DFT results

c-Si, Re in an interstitial position, lowest-energy configuration for each charge state / HSE06 / E<sub>f</sub>(strained) − E<sub>f</sub>(unstrained) for q = +1 at E<sub>F</sub> = E<sub>VBM</sub>, hydrostatic ΔV/V<sub>0</sub> = -1.5%: 19 meV / E<sub>f</sub>(strained) − E<sub>f</sub>(unstrained) for q = +1 at E<sub>F</sub> = E<sub>VBM</sub>, hydrostatic ΔV/V<sub>0</sub> = +1.5%: -15 meV / change in defect formation energy at -2% biaxial strain in the (001) plane for charge state +1, with the Fermi level at the VBM: 132 meV / change in defect formation energy at +2% biaxial strain in the (001) plane for charge state +1, with the Fermi level at the VBM: 149 meV / ΔE<sub>f</sub> (q = +1, E<sub>F</sub> = E<sub>VBM</sub>) at -1% strain under uniaxial stress along [110]: 80 meV / ΔE<sub>f</sub> (q = +1, E<sub>F</sub> = E<sub>VBM</sub>) at +1% strain under uniaxial stress along [110]: 32 meV
ferroelectric orthorhombic HfO<sub>2</sub>, N–H complex (N<sub>O</sub>–H<sub>i</sub>), lowest-energy configuration for each charge state / HSE06 (remark: not checked against measurements) / E<sub>f</sub>(strained) − E<sub>f</sub>(unstrained) for q = -2 at E<sub>F</sub> = E<sub>VBM</sub>, hydrostatic ΔV/V<sub>0</sub> = -1.5%: 133 meV / E<sub>f</sub>(strained) − E<sub>f</sub>(unstrained) for q = -2 at E<sub>F</sub> = E<sub>VBM</sub>, hydrostatic ΔV/V<sub>0</sub> = +1.5%: -124 meV / change in defect formation energy at -2% biaxial strain in the (001) plane for charge state -2, with the Fermi level at the VBM: 34 meV / change in defect formation energy at +2% biaxial strain in the (001) plane for charge state -2, with the Fermi level at the VBM: -145 meV / ΔE<sub>f</sub> (q = -2, E<sub>F</sub> = E<sub>VBM</sub>) at -1% strain under uniaxial stress along [100]: -40 meV / ΔE<sub>f</sub> (q = -2, E<sub>F</sub> = E<sub>VBM</sub>) at +1% strain under uniaxial stress along [100]: 34 meV